DFT results

DFT-r2SCAN run on tetragonal PtBa2O2 (space group I4/mmm) finished: E_f = -2.2 eV/atom
r2SCANh run on rhombohedral HfCoYN3 (space group R3m) finished: E_f = -1.4 eV/atom